Calculated properties

1. CsLiBaF4 (Cmcm): r2SCAN formation energy -3.47 eV/atom
2. Ga7Cu5Mg (#44): r2SCAN electric field gradient Vzz at Mg 0.08 ×10²¹ V/m², ηQ(Mg) 0.09, Mg NQCC (absolute value) 0.380 MHz, highest-frequency Mg NQR line 0.114 MHz
3. Sr2HfVO6 (C2/m): r²SCAN+U electric field gradient Vzz at Sr -2.78 ×10²¹ V/m², ηQ(Sr) 0.67, Sr NQCC (absolute value) 20.5 MHz, highest-frequency Sr NQR line 3.29 MHz, electric field gradient Vzz at Hf 8.64 ×10²¹ V/m², ηQ(Hf) 0.24
4. AlGaS3 (#9): r²SCAN shifted to the HSE06 gap optical absorption edge at 1 μm⁻¹ (direct transitions only) 3.48 eV, calculated E_onset − Eg 0.12 eV, optical absorption edge at 10 μm⁻¹ (direct transitions only) 4.56 eV, direct optical absorption coefficient α at λ = 589 nm 0.00 per μm, ideal PCE at 0.5 μm absorber thickness (direct transitions only) 1.4 %